DFT results

formula  space group  functional  result
Nb3Ni2Pt3  Immm, no. 71  r²SCAN  mean atoms-in-molecules (AIM) basin volume for Nb 12.9 Å3; mean atoms-in-molecules (AIM) basin volume for Ni 11.8 Å3; mean atoms-in-molecules (AIM) basin volume for Pt 18.7 Å3
CeFrS2  P63/mmc, no. 194  r2SCAN+rVV10  mean atoms-in-molecules (AIM) basin volume for Fr 40.6 Å3; mean atoms-in-molecules (AIM) basin volume for Ce 20.9 Å3; mean atoms-in-molecules (AIM) basin volume for S 33.7 Å3
BaO3Pd2  I41/amd, no. 141  r²SCAN  mean atoms-in-molecules (AIM) basin volume for Ba 24.5 Å3; mean atoms-in-molecules (AIM) basin volume for Pd 16.9 Å3; mean atoms-in-molecules (AIM) basin volume for O 12.0 Å3
GeP3S4Y8  R-3m, no. 166  r²SCAN  mean atoms-in-molecules (AIM) basin volume for Y 15.3 Å3; mean atoms-in-molecules (AIM) basin volume for Ge 32.1 Å3; mean atoms-in-molecules (AIM) basin volume for P 30.3 Å3; mean atoms-in-molecules (AIM) basin volume for S 28.5 Å3
Cr3NRu  Pm-3m, no. 221  r²SCAN  mean atoms-in-molecules (AIM) basin volume for Cr 10.1 Å3; mean atoms-in-molecules (AIM) basin volume for Ru 19.8 Å3; mean atoms-in-molecules (AIM) basin volume for N 8.9 Å3
PbGa2I2Br2  C2/m  r2SCAN+rVV10  mean atoms-in-molecules (AIM) basin volume for Pb 26.1 Å3; mean atoms-in-molecules (AIM) basin volume for Ga 24.2 Å3; mean atoms-in-molecules (AIM) basin volume for I 47.6 Å3; mean atoms-in-molecules (AIM) basin volume for Br 36.8 Å3
Ag3AsF8  C222, no. 21  r2SCAN+rVV10  mean atoms-in-molecules (AIM) basin volume for Ag 22.0 Å3; mean atoms-in-molecules (AIM) basin volume for As 5.0 Å3; mean atoms-in-molecules (AIM) basin volume for F 14.4 Å3
Nb3In  Pm-3n  r²SCAN  mean atoms-in-molecules (AIM) basin volume for Nb 18.0 Å3; mean atoms-in-molecules (AIM) basin volume for In 20.7 Å3
Sb3Te2S  P-3m1  r2SCAN+rVV10  mean atoms-in-molecules (AIM) basin volume for Sb 27.0 Å3; mean atoms-in-molecules (AIM) basin volume for Te 38.1 Å3; mean atoms-in-molecules (AIM) basin volume for S 24.6 Å3
VPdAsO  P4/nmm  r²SCAN  mean atoms-in-molecules (AIM) basin volume for V 10.8 Å3; mean atoms-in-molecules (AIM) basin volume for Pd 15.8 Å3; mean atoms-in-molecules (AIM) basin volume for As 22.4 Å3; mean atoms-in-molecules (AIM) basin volume for O 11.0 Å3
Nb6TaW3  P21/m, no. 11  r²SCAN  mean atoms-in-molecules (AIM) basin volume for Ta 18.5 Å3; mean atoms-in-molecules (AIM) basin volume for Nb 15.7 Å3; mean atoms-in-molecules (AIM) basin volume for W 20.0 Å3
Li2Mn3O7  P-1, no. 2  r2SCAN+U  mean atoms-in-molecules (AIM) basin volume for Li 3.1 Å3; mean atoms-in-molecules (AIM) basin volume for Mn 6.7 Å3; mean atoms-in-molecules (AIM) basin volume for O 13.2 Å3
CsF2HO6S2  C2/c, no. 15  r²SCAN  mean atoms-in-molecules (AIM) basin volume for Cs 36.4 Å3; mean atoms-in-molecules (AIM) basin volume for H 1.1 Å3; mean atoms-in-molecules (AIM) basin volume for S 3.8 Å3; mean atoms-in-molecules (AIM) basin volume for O 18.5 Å3; mean atoms-in-molecules (AIM) basin volume for F 16.1 Å3
Cs2KUTe4  P2/m  r2SCAN+rVV10  mean atoms-in-molecules (AIM) basin volume for Cs 42.3 Å3; mean atoms-in-molecules (AIM) basin volume for K 21.8 Å3; mean atoms-in-molecules (AIM) basin volume for U 22.8 Å3; mean atoms-in-molecules (AIM) basin volume for Te 53.0 Å3
C12H16K2N12O16Zn  C2/m  r2SCAN+rVV10  mean atoms-in-molecules (AIM) basin volume for K 19.6 Å3; mean atoms-in-molecules (AIM) basin volume for Zn 9.2 Å3; mean atoms-in-molecules (AIM) basin volume for C 3.8 Å3; mean atoms-in-molecules (AIM) basin volume for O 16.7 Å3; mean atoms-in-molecules (AIM) basin volume for N 12.5 Å3; mean atoms-in-molecules (AIM) basin volume for H 1.9 Å3
Eu2O2S  P-3m1, no. 164  r²SCAN  mean atoms-in-molecules (AIM) basin volume for Eu 16.0 Å3; mean atoms-in-molecules (AIM) basin volume for O 14.4 Å3; mean atoms-in-molecules (AIM) basin volume for S 27.2 Å3